Calculated properties

| crystal | symmetry | system | theory | remark | result |
|---|---|---|---|---|---|
| HZO (HfZrO4) | Pc | Ti_Hf–Y_Zr complex, -1 charge state, polar o-phase, Hf and Zr ordered on alternate (001) planes | r²SCAN | such values missed their lab check | initial-state O 1s core-level binding energy shift relative to the pristine crystal for an atom 0.9 Å from the defect center -0.11 eV; initial-state O 1s core-level binding energy shift relative to the pristine crystal for an atom 2.1 Å from the defect center 0.20 eV; initial-state O 1s core-level binding energy shift relative to the pristine crystal for an atom 2.2 Å from the defect center -0.35 eV; initial-state O 1s core-level binding energy shift relative to the pristine crystal for an atom 2.6 Å from the defect center -0.20 eV; initial-state O 1s core-level binding energy shift relative to the pristine crystal for an atom 2.7 Å from the defect center -0.04 eV; initial-state O 1s core-level binding energy shift relative to the pristine crystal for an atom 2.8 Å from the defect center -0.27 eV |
| monoclinic zirconia | P21/c | C_O–La_Zr complex, net charge +3, at the O lattice position having 3 Zr atoms 2.05 to 2.16 Å away | r²SCAN | such values missed their lab check | initial-state O 1s core-level binding energy shift relative to the pristine crystal for an atom 4.6 Å from the defect center 0.70 eV; initial-state O 1s core-level binding energy shift relative to the pristine crystal for an atom 5.1 Å from the defect center 0.75 eV; initial-state O 1s core-level binding energy shift relative to the pristine crystal for an atom 5.2 Å from the defect center 0.70 eV |
| monoclinic hafnium oxide | P21/c | F_O–Sr_Hf complex, net charge -1, at the O lattice position having 3 Hf atoms 2.04 to 2.14 Å away | r²SCAN | such values missed their lab check | initial-state O 1s core-level binding-energy shift relative to the perfect crystal, averaged over 2 atoms 3.3 Å from the defect center -0.12 eV; initial-state O 1s BE shift vs. pristine bulk (one atom at 3.5 Å from the defect center, lower-valued of 2 distinct environments there) -0.50 eV; O 1s BE shift vs. defect-free bulk in the initial-state approximation (single atom 3.5 Å from the defect centre, higher-valued of 2 environments at this distance) -0.18 eV; initial-state O 1s core-level binding-energy shift relative to the perfect crystal, averaged over 2 atoms 3.6 Å from the defect center -0.08 eV; initial-state O 1s core-level binding energy shift relative to the pristine crystal for an atom 4.6 Å from the defect center -0.50 eV |
| corundum (alumina) | - | Hf_Al–Si_Al complex, charge state 0 | r²SCAN | such values missed their lab check | initial-state O 1s core-level binding-energy shift relative to the perfect crystal, averaged over 3 atoms 1.9 Å from the defect center -0.77 eV; initial-state O 1s core-level binding-energy shift relative to the perfect crystal, averaged over 3 atoms 2.5 Å from the defect center 0.87 eV; initial-state O 1s core-level binding-energy shift relative to the perfect crystal, averaged over 3 atoms 3.1 Å from the defect center -0.33 eV |